Simulation summary

a single W adatom on Cu(110) under 1.5% of biaxial tension was studied in transition-state theory on PBEsol with r²SCAN+rVV10's prefactor (remark: not checked against measurements; the adatom is metastable, as it's lower once it enters or rearranges the surface; functionals disagree on its spin; the prefactor is assumed, and may be tenfold off; only a scale, as the barrier is under 3 kT), where its exchange rate per path with a surface atom at 250 °C equals 2e+11 s⁻¹ and its exchange rate per path with a surface atom at 400 °C equals 3.6e+11 s⁻¹.
Within HSE, a complex of a vanadium-for-Si substitution and a C interstitial in 4H-silicon carbide (polytype 4H, quasicubic (k) Si lattice site, defect charge +2, total spin 1/2, point group ≈ Cs) is found to have an integrated spin density summed over all C sites of 0.42 electrons, an integrated spin density summed over all Si sites of 0.15 electrons and an integrated spin density summed over all V sites of 0.43 electrons.